First-principles data

* Mg2SeTe (space group #160): HSE12 calculated VBM–CBM gap 2.9 eV
* Zn2SeS (space group #115): PET-MAD-S 1.6 (machine-learned potential) directionally averaged lattice thermal conductivity κL at 300 K 19.31 W/(m K), basal-plane (⊥ c) lattice thermal conductivity at T = 300 K 19.43 W/(m K), κL along the c axis at 300 K 19.08 W/(m K), isotopically pure lattice thermal conductivity κ_pure at 300 K, averaged over x, y and z 20.31 W/(m K)
* PtTaSe3Te (space group #8), -3.6% biaxial strain in the (100) plane, other dimensions held: vdW-DF-cx strain energy 31.58 meV/atom, mean in-plane stress σ∥ (positive = tensile) -6.561 GPa
* Be2SeTe (space group I-42d): r2SCAN+D3(BJ) formation energy from the elements -0.7 eV/atom